DFT results

β-MoSi2 in P6222, interstitial Pd by DD-RSH-CAM => distance from the Pd atom to its nearest neighbour, Si (charge 0) 2.14 Å